Task: estimate the r²SCAN result for scandium protactinium molybdenum oxide (ScPaMoO6) (P-31c).
Answer: magnetic Curie temperature 42 K, mean-field ordering temperature 55 K, paramagnetic Curie–Weiss temperature 55 K, spin stiffness D 59 meV Å² and micromagnetic exchange stiffness 0.41 pJ/m

Q: What does r²SCAN give for GaN covered by amorphous CaxSr1−xO (x = 0.6) (remark: a learned potential made the glass)?
A: The ρ (insulator) is 3.573 g/cm3 and the ε_inf (insulator) is 3.363.

Q: What does r²SCAN give for YbPtZn (Pnma)?
A: The principal EFG component V_zz at the Pt site is 16.6 ×10²¹ V/m² and the EFG asymmetry parameter η at the Pt site is 0.71.

Task: estimate the r2SCAN + SOC result for V5Cr3 intermetallic (P4/mmm).
Answer: magneto-crystalline anisotropy energy density K_MCA -0.072 MJ/m³ and magnetic anisotropy ΔE -0.011 meV per magnetic atom

Q: What does HSE06 give for F on S's site in Ge2SeS (Pmc21)?
A: The charge-state transition level (+/-) referenced to the VBM is 0.94 eV and the charge-state transition level (+/-) under the CBM is 0.62 eV.

Q: What does r2SCAN + SOC give for CrOSe (C2/m)?
A: The magneto-crystalline anisotropy energy density K_MCA is 0.15 MJ/m³ and the magnetic anisotropy ΔE is 0.044 meV per magnetic atom.

Task: estimate the r2SCAN + SOC result for manganese iridium telluride (MnIr2Te6) (C2/m).
Answer: orbital contribution to the Mn magnetic moment with spins oriented along [0.42 0 1] 0.047 μB, orbital contribution to the Ir magnetic moment with spins oriented along [0.42 0 1] 0.013 μB and orbital moment μ_L of Ir for b-axis magnetisation 0.022 μB

Task: estimate the r²SCAN result for CaYPtCu (Amm2).
Answer: principal EFG component V_zz at the Pt site 20.7 ×10²¹ V/m² and EFG asymmetry parameter η at the Pt site 0.26

Task: estimate the r²SCAN result for calcium zinc gallium germanide (Ca2Zn4GaGe3) (P-4m2).
Answer: universal anisotropy index (5G_V/G_R + K_V/K_R − 6) 1.0

Q: What does r2SCAN with HSE06 band edges give for a N-on-O substitution (N_O) in magnesium beryllium oxide (MgBeO2) (Pna21) (lattice site 4a (0.11 0.15 0.43), growth environment most favourable for its incorporation)?
A: The E_f(q = +2, E_F = E_VBM) is -0.16 eV.

Q: What does r2SCAN + SOC give for Rb2Au3Tl intermetallic (Pmma) (remark: The undoped crystal's own electrons and holes change the coefficient by 10 μV/K or more up to 10²⁰ per cm³ at 300 K, up to 10²⁰ at 600 K and up to 10²¹ at 900 K, and the second set's often at heavier doping and lower temperature too. Those values, of which some even have their sign reversed, hang on the overlap, and on giving electrons and holes the same relaxation time. r2SCAN can close a real gap. HSE06 gives these bands no gap)?
A: The intrinsic thermopower at 300 K with a scattering rate proportional to the density of states is 0 μV K⁻¹ and the intrinsic thermopower at 600 K with a scattering rate proportional to the density of states is -8 μV K⁻¹.

Q: What does r2SCAN+rVV10 with HSE06 band edges give for an Al-on-Zr substitution (Al_Zr) in ZrMo2O8 (zirconium molybdate) (C2/m) (at the allowed chemical potentials that minimize its formation energy) (remark: further charges may be stable)?
A: The E_f(q = +3, E_F = E_VBM) is -1.00 eV and the E_f(q = +2, E_F = E_VBM) is 0.07 eV.

Task: estimate the r2SCAN+rVV10 with HSE06 band edges result for I4mm Pb2ZrTiO6(100) [perovskite (110)] on Cmcm Sr2Ta2O7(010) (remark: this method missed its lab check).
Answer: conduction band lineup (Pb2ZrTiO6 measured from Sr2Ta2O7) 0.51 eV

Q: What does r²SCAN give for Sr2(SO3)(SO4) (Cm) (at 300 K)?
A: The lattice thermal conductivity along the a axis is 1.9 W m⁻¹ K⁻¹ and the lattice thermal conductivity κ_l in the c direction is 2.6 W m⁻¹ K⁻¹.

Q: What does r2SCAN with HSE06 band edges give for a W-on-Ta substitution (W_Ta) in AgTaO3 (silver tantalate) (R-3c) (remark: further charges may be stable)?
A: The charge-state transition level (+/0) referenced to the VBM is 3.01 eV, the charge-state transition level (+/0) under the CBM is 0.37 eV, the charge-state transition level (0/2-) referenced to the VBM is 3.27 eV and the charge-state transition level (0/2-) under the CBM is 0.10 eV.

Q: What does r2SCAN+U give for lithium cobalt iron oxide (Li2CoFeO4) (Imma)?
A: The m_h* (∥ b) is 0.85 mₑ and the hole eff. mass (a direction) is 3.2 mₑ.

Q: What does r2SCAN+U give for strontium iron iridium oxide (Sr3Fe2IrO9) (C2/m)?
A: The principal EFG component V_zz at the Ir site is -2.69 ×10²¹ V/m², the EFG asymmetry parameter η at the Ir site is 0.89, the Ir quadrupolar coupling magnitude is 53.2 MHz and the max. NQR freq. (Ir) is 29.9 MHz.

Q: What does r²SCAN give for barium lanthanum silicide (BaLaSi2) (Cmcm)?
A: The bare linear specific-heat coefficient γ_b is 1.84 mJ/(mol K²).

Q: What does r2SCAN+rVV10 shifted to the HSE06 gap give for C11H10Cl2N2O4 (P-1)?
A: The ν_d is 9.6.

Task: estimate the r2SCAN shifted to the HSE06 gap result for Li2CeScSe4 (P2/m).
Answer: long-wavelength index of refraction 2.34, high-frequency dielectric constant 5.50, 589 nm refractive index 2.47, Δn (long-wavelength limit) 0.125, optical birefringence at 589 nm 0.177 and direct-transition absorption onset at α = 1 × 10⁴ cm⁻¹ 2.36 eV

Q: What does r2SCAN+rVV10 with HSE06 band edges give for a cubic CsPbCl3(110)/orthorhombic GeSe(001) stack (remark: this method missed its lab check)?
A: The conduction band lineup (CsPbCl3 measured from GeSe) is -0.70 eV.

Q: What does r2SCAN+rVV10 give for the Mg(0001)/single-layer PtS2 junction (remark: the sheet didn't stay whole)?
A: The vacuum level change (sheet-covered minus bare surface) is 1.295 eV.

Task: estimate the r2SCAN + SOC result for ordered Hf0.25Zr0.75Mn2 (R3m).
Answer: orbital contribution to the Hf magnetic moment with spins oriented along [0.19 −0.19 1] -0.016 μB

Task: estimate the r²SCAN result for Co3Ni4Pt2 (C2/m).
Answer: principal EFG component V_zz at the Pt site 1.85 ×10²¹ V/m² and EFG asymmetry parameter η at the Pt site 0.33

Q: What does r²SCAN give for Y3ReC3 (Cmcm)?
A: The N(E_F) including spin-orbit coupling is 0.31 per eV per atom.

Q: What does r2SCAN+rVV10 give for cubic SiGe(110)/cubic ZnS(110)?
A: The interface dipole energy is 0.34 eV.

Q: What does HSE06 give for a Te self-interstitial (Te_i) in Sc2TeS2 (Immm) (remark: further charges may be stable)?
A: The charge-state transition level (4+/0) referenced to the VBM is 0.02 eV and the charge-state transition level (4+/0) under the CBM is 1.51 eV.

Task: estimate the HSE06 result for glassy antimony-selenium (17 at.% Sb and 83 at.% Se) (remark: a learned potential made the glass; the network and its density may be an artifact of the potential).
Answer: calculated E_g excluding tail states 2.098 eV

Task: estimate the r2SCAN with HSE06 band edges result for W on Ta's site in KNaNdTaO5 (P4/nmm).
Answer: zero-phonon line (ZPL) for hole capture at q = 0 3.98 eV

Q: What does r²SCAN give for Sr4Ca3Ag2 (C2/m)?
A: The plasma frequency ω_p is 2.07 eV, the root mean square (RMS) electron velocity on the Fermi surface is 3.44 ×10⁵ m/s, the ρλ is 43.4 ×10⁻¹⁶ Ω m², the minimum plasma frequency is 1.85 eV, the Drude plasma energy (maximum over directions) is 2.20 eV and the figure of merit ρλ along the optimal transport axis is 41.3 ×10⁻¹⁶ Ω m².

Task: estimate the DD-RSH-CAM result for an Ir-on-La substitution (Ir_La) in hexagonal lanthanum oxide.
Answer: charge-state transition level (3+/2+) referenced to the VBM 1.65 eV, charge-state transition level (3+/2+) under the CBM 4.64 eV, charge-state transition level (2+/0) referenced to the VBM 2.45 eV, charge-state transition level (2+/0) under the CBM 3.84 eV, charge-state transition level (0/-) referenced to the VBM 3.29 eV and charge-state transition level (0/-) under the CBM 3.00 eV

Task: estimate the r²SCAN result for cobalt nickel phosphide (CoNiP) (F-43m).
Answer: redness (a*) 1 and CIELAB b* 8